Calculations on an O atom (bonded to 1 In and 2 Ga; 2.87 Å from the defect) at an O vacancy holding two H (charge +2; as one H on metal and a hydroxyl; the missing O was bonded to 2 In and 2 Ga; nearest metals Ga at 1.9 Å, In at 2.2 Å, In at 2.3 Å, Ga at 3.3 Å and Ga at 3.5 Å) in amorphous In-Ga mixed oxide with a molar In-to-Ga ratio of 2:1 with HSE06 on r2SCAN geometries (remark: such values missed their lab check; a learned potential made the glass) yield a ¹⁷O quadrupolar coupling constant C_Q of 5.40 MHz.
Calculations on an ordered monolayer of the carboxylic acid C12H24O2 (R-COOH → RCOO* + ½ H2, R = undecyl) on pristine Ta(110) (packing density 4.35 molecules/nm², 1 per supercell) with rev-vdW-DF2 (remark: this kind of calculation missed its lab check; a carboxylate has bent over, and binds through its carbon too) yield a monolayer thickness (top atom of the uncoated surface to top atom of the molecules, excluding H) of 13.3 Å.
Calculations on an Ag monomer on W(211) with transition-state theory on r2SCAN+rVV10 with PBEsol's prefactor (remark: this method missed its lab check on barriers; the slab's magnetism may be an artefact) yield a per-path rate constant for hopping in the lowest-barrier direction at 25 °C of 6.3e+07 s⁻¹, a per-path rate constant for hopping in the lowest-barrier direction at 100 °C of 4.4e+08 s⁻¹, a per-path rate constant for hopping in the lowest-barrier direction at 250 °C of 4e+09 s⁻¹ and a per-path rate constant for hopping in the lowest-barrier direction at 400 °C of 1.4e+10 s⁻¹.
Calculations on the reaction H2O2* → 2 OH* on Ir(111) precovered with 2.5 Me-amd per nm² (1.61 nm² cell, Me-amd: N,N'-dimethylacetamidinate) with RPBE//rev-vdW-DF2 (remark: any barrier to entering the layer is left out) yield a transition-state energy referenced to the vapour-phase reactant of -0.06 eV.
With LAK ΔSCF on r2SCAN geometries, we obtain for a Ga atom (neighbours O at 1.81, 1.82 and 1.83 Å; H at 1.74 Å; nearest metal Ga at 2.90 Å; 1.74 Å from the defect) at an O vacancy holding one H (charge +1; as H on metal; the missing O was bonded to 1 In and 2 Ga; nearest metals Ga at 1.9 Å, Ga at 1.9 Å, In at 2.4 Å, In at 3.4 Å and Ga at 3.5 Å) in amorphous In-Ga mixed oxide with a molar In-to-Ga ratio of 1:1 (remark: not checked against measurements; a learned potential made the glass; without the cell's charged background, about 0.2 eV higher per unit of positive charge) a Ga 2p XPS binding energy shift vs. the mean over Ga atoms in the defect-free film of 0.44 eV.
With DFT-r2SCAN, we obtain for an unsupported 0.72-nm-thick nanosheet with (0001) faces, made of TaN (tantalum(III) nitride) (P$\bar{6}$m2, hexagonal) (5-atomic-layer slab, Ta termination on both surfaces, ordered F overlayer adsorbed on the upper one at a coverage of 6.7 atoms/nm², 300 K, current ∥ [11$\bar{2}$0]) (remark: not checked against measurements; magnetic here, unlike the bulk, perhaps spuriously; functionals differ widely on its moments; not relaxed again in its lowest spin state; another spin state competes) a Sharvin conductance per width G$_{Sh}$/W at a Fermi-level offset of -0.2 eV of 5.48 G₀/nm, a Sharvin conductance per width G$_{Sh}$/W at a Fermi-level offset of -0.1 eV of 4.76 G₀/nm, a Sharvin conductance per width G$_{Sh}$/W at a Fermi-level offset of +0.1 eV of 3.14 G₀/nm and a Sharvin conductance per width G$_{Sh}$/W at a Fermi-level offset of +0.2 eV of 2.61 G₀/nm.
With rev-vdW-DF2, we obtain for an ordered monolayer of the alkyne C10H18 (R-C≡CH → RCC* + ½ H2, R = octyl) on pristine Rh(111) (packing density 4.6 molecules/nm², 2 per supercell) a number of gauche defects in the chains of 0 per cell, a mean count of surface attachment bonds of 5.5 per molecule and an average length of the bonds between the molecule's carbon and surface rhodium of 2.12 Å.
With HSE06 on r2SCAN geometries, we obtain for ordinary-density a-SiO$_2$ from a bond-switching model, with one extra Ir atom (-1 charge state, Fermi level at the middle of the gap, averaged over supercells using the most stable site in each) (remark: not checked against measurements; the glass is a bond-switching model) a solution energy referenced to the isolated Ir atom of -0.49 eV.